DFT results

Calculations on the exchange reaction Ni(CH₃)Cl(g) + Al(CH₃)₃(g) → Ni(CH₃)₂(g) + Al(CH₃)₂Cl(g) with ωB97X-D3(BJ) yield a length of the first reactant's nickel–chlorine bond undergoing reaction of 2.12 Å, a Mayer bond order of the reacting Ni-Cl bond in the first reactant of 0.97, an atomic charge of Ni in the first reactant from Hirshfeld population analysis of 0.45 e, a length of the aluminum–carbon bond that reacts in the second reactant of 1.96 Å, a MBO of the reacting Al–C bond in reactant 2 of 1.05 and a Hirshfeld charge on Al in the second reactant of 0.59 e.